{"formula": "low quartz (silicon(IV) oxide)", "case": "carbon–fluorine defect pair (C_O–F_i), charge 0, spin 1/2, about C1 symmetry, nucleus: Si with 3 O at 1.61 Å and 1 C at 1.82 Å, 1.82 Å from the atom with the most spin, mean of 2 alike", "xc": "HSE06", "remark": "the isotropic part lacks core polarization", "²⁹Si a_iso [MHz]": 48.7, "anisotropic part b of the silicon-29 hyperfine interaction (where A∥ = a + 2b) [MHz]": -2.05}
{"formula": "gaseous NHSiMe3⁺", "case": "singlet, rearranged, cation of: trimethylsilylaminyl radical", "xc": "ωB97X-D3(BJ)", "zero-point energy [eV]": 3.543}
{"formula": "Li2AuIn", "sg": "F-43m", "xc": "r2SCAN", "remark": "not checked against measurements", "S_F, summed over both spins [Å⁻²]": 31.0, "average carrier speed at the Fermi level [×10⁵ m/s]": 11.5, "DOS at E_F [states/(eV atom)]": 0.293}
{"formula": "amorphous ternary oxide containing indium and gallium in a mole ratio of 1 to 5", "case": "O atom (bonded to 2 In and 1 Ga; 3.58 Å from the defect) at an O vacancy holding one H (charge +1; as H on metal; the missing O was bonded to 1 In and 3 Ga; nearest metals Ga at 2.0 Å, In at 2.3 Å, Ga at 2.4 Å, Ga at 2.9 Å and In at 3.6 Å)", "xc": "r2SCAN", "remark": "not checked against measurements; a learned potential made the glass; without the cell's charged background, about 0.2 eV higher per unit of positive charge; with the core hole its sign may differ", "initial-state O 1s binding energy relative to the average for oxygen in the defect-free film [eV]": -0.25, "defect-induced initial-state shift in the O 1s binding energy of the same atom [eV]": 0.06}